Computed values

With DFT (PBEsol), we obtain for AuCu6In in P-6m2 a mean density of states in a window of roughly ±0.2 eV centred on EF of 0.235 states/eV per atom. With SG4, we obtain for Nb2CoCu in No. 139 (+3% [110] uniaxial strain, lateral dimensions fixed) a mean density of states in a window of roughly ±0.2 eV centred on EF of 0.966 states/eV per atom. With PBEsol+SOC, we obtain for RhPd3 in No. 65 a mean density of states in a window of roughly ±0.2 eV centred on EF of 1.843 states/eV per atom. With r2SCAN meta-GGA, we obtain for Ni5Ge in No. 12 ((100) plane strained biaxially by +2%, remaining dimensions unchanged) a mean density of states in a window of roughly ±0.2 eV centred on EF of 0.978 states/eV per atom, a spin polarization around the Fermi energy of -56.63 %, a max. atomic spin moment ms of 0.480 μ_B, a strain energy Es of 12.45 meV per atom and a mean in-plane stress (negative in compression) of 8.636 GPa. Calculations on Co5Ni3Pt2 in No. 38 with HSE06 hybrid DFT (remark: doubtful: the cells may be in different spin or electronic states, so their differences needn't come from the stated change) yield a mean density of states in a window of roughly ±0.2 eV centred on EF of 0.319 states/eV per atom, a spin polarization around the Fermi energy of -31.76 % and a max. atomic spin moment ms of 2.242 μ_B. With rSCAN, we obtain for Hf3Ti3CoSb2 in No. 189 a mean density of states in a window of roughly ±0.2 eV centred on EF of 0.684 states/eV per atom. With DFT (PBEsol), we obtain for TiMo5Ir2 in No. 115 (+4.5% [100] uniaxial strain, lateral dimensions fixed) a mean density of states in a window of roughly ±0.2 eV centred on EF of 1.097 states/eV per atom, a strain energy Es of 43.58 meV per atom and a uniaxial stress (tension positive) of 19.67 GPa. With TASK, we obtain for Lu2RuIr in No. 225 (fixed Sc2RuIr cell) a mean density of states in a window of roughly ±0.2 eV centred on EF of 0.329 states/eV per atom and a mean carrier speed at the Fermi energy of 10.06 10⁵ m/s. With r2SCAN meta-GGA, we obtain for Mg4Rh2PtAu in No. 166 ((0001) plane strained biaxially by +1%, remaining dimensions unchanged) a mean density of states in a window of roughly ±0.2 eV centred on EF of 0.164 states/eV per atom, a strain energy Es of 2.762 meV per atom and a mean in-plane stress (negative in compression) of 2.938 GPa. Calculations on Ta2ZnBr6 in No. 12 with rev-vdW-DF2 yield a mean density of states in a window of roughly ±0.2 eV centred on EF of 0.322 states/eV per atom. With r²SCAN+D3(BJ)-ATM, we obtain for Zr5C4O in No. 166 a mean density of states in a window of roughly ±0.2 eV centred on EF of 0.289 states/eV per atom. Calculations on Sc5SiTe4 in No. 87 with HSE06 hybrid DFT yield a mean density of states in a window of roughly ±0.2 eV centred on EF of 0.499 states/eV per atom.